{"compound": "orthorhombic Sn3Te2S", "space_group": "Immm, #71", "system": "(001) facet, terminated by a half layer of SnS over Sn", "method": "r2SCAN+rVV10", "shift of the outer Sn atoms toward the vacuum, relative to the slab midplane [Å]": -0.25, "shift of the outer S atoms toward the vacuum, relative to the slab midplane [Å]": -0.26}
{"compound": "orthorhombic SrCaSn", "space_group": "Pnma, #62", "system": "(001) facet, terminated by Sr over Sn", "method": "DFT (r2SCAN)", "shift of the outer Sr atoms toward the vacuum, relative to the slab midplane [Å]": -0.17}
{"compound": "orthorhombic LuZn2", "space_group": "Imma, #74", "system": "(101) facet, terminated by 2 Zn over Lu", "method": "DFT (r2SCAN)", "shift of the outer Zn atoms toward the vacuum, relative to the slab midplane [Å]": 0.00}
{"compound": "Y3FeGa3Ge2", "space_group": "P-62m", "system": "(10-10) surface, ending in Y over Ge", "method": "DFT (r2SCAN)", "shift of the outer Y atoms toward the vacuum, relative to the slab midplane [Å]": -0.13}
{"compound": "Tb3Tl5", "space_group": "Cmcm", "system": "(110) surface, ending in Tl over Tb", "method": "DFT (r2SCAN)", "shift of the outer Tl atoms toward the vacuum, relative to the slab midplane [Å]": -0.12}
{"compound": "Ba2IrPtZn6", "space_group": "Fm-3m", "system": "(111) surface, ending in half a plane of Pt over BaZn3", "method": "DFT (r2SCAN)", "shift of the outer Pt atoms toward the vacuum, relative to the slab midplane [Å]": -0.61}
{"compound": "tetragonal Sc2AuGa2", "space_group": "P4/mbm, #127", "system": "(110) facet, terminated by a half layer of Au over Sc", "method": "DFT (r2SCAN)", "shift of the outer Au atoms toward the vacuum, relative to the slab midplane [Å]": -0.27}
{"compound": "BaCoP2O7", "space_group": "P-1", "system": "(001) surface, ending in BaO over PO2", "method": "r2SCAN+U", "shift of the outer O atoms toward the vacuum, relative to the slab midplane [Å]": 0.14, "shift of the outer Ba atoms toward the vacuum, relative to the slab midplane [Å]": -0.49}
{"compound": "SmCu2Ge2", "space_group": "I4/mmm", "system": "(001) surface, ending in half a plane of Sm over Ge", "method": "DFT (r2SCAN)", "shift of the outer Sm atoms toward the vacuum, relative to the slab midplane [Å]": -0.45}
{"compound": "CsFeCl4", "space_group": "Pnma", "system": "(001) surface, ending in Cl over Cl and CsCl2", "method": "r2SCAN+U+rVV10", "shift of the outer Cl atoms toward the vacuum, relative to the slab midplane [Å]": 0.10}
{"compound": "orthorhombic Ba2SrO3", "space_group": "Immm, #71", "system": "(103) facet, terminated by O over Ba2SrO", "method": "DFT (r2SCAN)", "shift of the outer O atoms toward the vacuum, relative to the slab midplane [Å]": -0.20}
{"compound": "Sb2Se3", "space_group": "R-3c", "system": "(01-12) surface, ending in Se over Sb", "method": "r2SCAN+rVV10", "shift of the outer Se atoms toward the vacuum, relative to the slab midplane [Å]": 0.03}
{"compound": "tetragonal PrPd2Si2", "space_group": "I4/mmm, #139", "system": "(001) facet, terminated by a half layer of Pr over Si", "method": "DFT (r2SCAN)", "shift of the outer Pr atoms toward the vacuum, relative to the slab midplane [Å]": -0.24}
{"compound": "orthorhombic SrCaSnN", "space_group": "Cmcm, #63", "system": "(001) facet, terminated by SrCaSnN over SrCaSnN", "method": "DFT (r2SCAN)", "shift of the outer Sr atoms toward the vacuum, relative to the slab midplane [Å]": 0.24, "shift of the outer N atoms toward the vacuum, relative to the slab midplane [Å]": -0.08, "shift of the outer Ca atoms toward the vacuum, relative to the slab midplane [Å]": -0.06, "shift of the outer Sn atoms toward the vacuum, relative to the slab midplane [Å]": 0.13}
{"compound": "cubic Fe2VGa", "space_group": "Fm-3m, #225", "system": "(110) facet, terminated by Fe2VGa over Fe2VGa", "method": "DFT (r2SCAN)", "shift of the outer V atoms toward the vacuum, relative to the slab midplane [Å]": -0.19, "shift of the outer Ga atoms toward the vacuum, relative to the slab midplane [Å]": 0.07, "shift of the outer Fe atoms toward the vacuum, relative to the slab midplane [Å]": 0.04}
{"compound": "trigonal MgSiTeO6", "space_group": "P-31c, #163", "system": "(10-10) facet, terminated by SiO2 (out of SiTeO2) over 2 O, Te (out of SiTeO2) and 2 O", "method": "DFT (r2SCAN)", "shift of the outer O atoms toward the vacuum, relative to the slab midplane [Å]": 0.11, "shift of the outer Si atoms toward the vacuum, relative to the slab midplane [Å]": -0.45}
{"compound": "tetragonal SrTe3O8", "space_group": "P42/m, #84", "system": "(211) facet, terminated by a half layer of O over Te (out of TeO), O (out of TeO), a half layer of O and SrO", "method": "DFT (r2SCAN)", "shift of the outer O atoms toward the vacuum, relative to the slab midplane [Å]": -0.07}
{"compound": "trigonal cuprous phosphate (Cu3PO4)", "space_group": "P-3m1, #164", "system": "(0001) facet, terminated by 3 O over 3 Cu", "method": "DFT (r2SCAN)", "shift of the outer O atoms toward the vacuum, relative to the slab midplane [Å]": 0.00}
{"compound": "monoclinic ScRhO3", "space_group": "P21/c, #14", "system": "(001) facet, terminated by a half layer of O over Sc, Sc, 2 O, 2 O, 4 Rh, 2 O, 2 O, Sc, Sc and 4 O", "method": "DFT (r2SCAN)", "shift of the outer O atoms toward the vacuum, relative to the slab midplane [Å]": -0.09}
{"compound": "orthorhombic BiIn2IrO8", "space_group": "Cmmm, #65", "system": "(010) facet, terminated by 2 O over BiIn2IrO4", "method": "DFT (r2SCAN)", "shift of the outer O atoms toward the vacuum, relative to the slab midplane [Å]": 0.06}
{"compound": "cubic Tm2MgSe4", "space_group": "Fd-3m, #227", "system": "(110) facet, terminated by a half layer of Tm over Se", "method": "r2SCAN+rVV10", "shift of the outer Tm atoms toward the vacuum, relative to the slab midplane [Å]": -0.29}
{"compound": "Ni2Mn3O8", "space_group": "C2/m", "system": "(31-1) surface, ending in O over MnO2", "method": "r2SCAN+U", "shift of the outer O atoms toward the vacuum, relative to the slab midplane [Å]": -0.08}
{"compound": "cubic Zn2Ti3O8", "space_group": "P4332, #212", "system": "(210) facet, terminated by O over Zn and TiO3", "method": "DFT (r2SCAN)", "shift of the outer O atoms toward the vacuum, relative to the slab midplane [Å]": -0.05}
{"compound": "La6NiGa2", "space_group": "P-62m", "system": "(10-10) surface, ending in half a plane of La2Ni over La", "method": "DFT (r2SCAN)", "shift of the outer Ni atoms toward the vacuum, relative to the slab midplane [Å]": -0.59}
{"compound": "Sr2NiTeO6", "space_group": "Fm-3m", "system": "(111) surface, ending in half a plane of Ni over SrO3", "method": "r2SCAN+U", "shift of the outer Ni atoms toward the vacuum, relative to the slab midplane [Å]": -0.55}
{"compound": "pyrochlore Y2Ti2O7", "space_group": "Fd-3m", "system": "(100) surface, ending in half a plane of Y2Ti2 over O", "method": "DFT (r2SCAN)", "shift of the outer Y atoms toward the vacuum, relative to the slab midplane [Å]": 0.01, "shift of the outer Ti atoms toward the vacuum, relative to the slab midplane [Å]": -0.48}
{"compound": "double perovskite barium magnesium tungstate", "system": "(111) facet, terminated by a half layer of Mg over BaO3", "method": "DFT (r2SCAN)", "shift of the outer Mg atoms toward the vacuum, relative to the slab midplane [Å]": -0.53}
{"compound": "hexagonal PtZn2Ga", "space_group": "P63/mmc, #194", "system": "(10-10) facet, terminated by a half layer of Ga over PtZn2", "method": "DFT (r2SCAN)", "shift of the outer Ga atoms toward the vacuum, relative to the slab midplane [Å]": 0.07}
{"compound": "orthorhombic NbRuP", "space_group": "Pnma, #62", "system": "(001) facet, terminated by Nb over P", "method": "DFT (r2SCAN)", "shift of the outer Nb atoms toward the vacuum, relative to the slab midplane [Å]": -0.16}
{"compound": "monoclinic Ba3Cd2As4", "space_group": "C2/m, #12", "system": "(100) facet, terminated by As over Cd", "method": "r2SCAN+rVV10", "shift of the outer As atoms toward the vacuum, relative to the slab midplane [Å]": 0.08}
{"compound": "Nb7B4C4", "space_group": "Immm", "system": "(011) surface, ending in B over B and Nb", "method": "DFT (r2SCAN)", "shift of the outer B atoms toward the vacuum, relative to the slab midplane [Å]": -0.05}
{"compound": "hexagonal La2Al2I", "space_group": "P63/mmc, #194", "system": "(0001) facet, terminated by a half layer of I over La", "method": "r2SCAN+rVV10", "shift of the outer I atoms toward the vacuum, relative to the slab midplane [Å]": -0.05}